Calculated properties

1. amorphous SiO2 with 4.1 OH per nm², reaction O-[C3H9Si]* + Si2Cl6 → O-Si(SiCl3)Cl2* + [C3H9Si]Cl at a full inhibitor layer of (dimethylamino)trimethylsilane (bound by SiMe3(NMe2) + H* → SiC3H9* + C2H7N; 2.8 per nm²), less one molecule per cell,, 1.45 nm² cell: r2SCAN+rVV10 (remark: one patch of a glass that a learned potential made; the slab has a lower form) TS Si···Cl distance, shorter reacting contact 2.11 Å, longer forming-or-breaking Si-Cl distance at the TS 3.21 Å, TS Si···O distance, shorter reacting contact 1.81 Å, longer forming-or-breaking Si-O distance at the TS 2.59 Å